{"compound": "Sc3MnAl3Si2", "space_group": "P-62m", "system": "(10-10) surface, 11.4 Å film", "method": "hybrid DFT (HSE06)", "remark": "not the ground state", "calculated bandgap energy [eV]": 0.00}
{"compound": "BaCuCrTe3", "space_group": "P21/m", "system": "(010) surface, 10.5 Å film", "method": "optB88-vdW", "calculated bandgap energy [eV]": 0.00}
{"compound": "Na3BrI2 (010)", "space_group": "Immm, orthorhombic", "system": "9.4 Å film", "method": "DFT-PBEsol", "calculated bandgap energy [eV]": 3.57}
{"compound": "Cs3H2F (001)", "space_group": "Immm, orthorhombic", "system": "19.6 Å film", "method": "DFT-PBEsol", "calculated bandgap energy [eV]": 2.14}
{"compound": "Ag2Ga2STe3", "space_group": "C2", "method": "hybrid DFT (HSE06)", "calculated bandgap energy [eV]": 1.41}
{"compound": "CoAlGe", "space_group": "P4/nmm, tetragonal", "method": "hybrid DFT (HSE06)", "calculated bandgap energy [eV]": 0.00}
{"compound": "Al4PSb3", "space_group": "Cm, monoclinic", "method": "LAK", "calculated bandgap energy [eV]": 0.88}
{"compound": "Cs2OsO2F4 (010)", "space_group": "C2/m, monoclinic", "system": "12.6 Å film", "method": "hybrid DFT (HSE06)", "calculated bandgap energy [eV]": 2.78}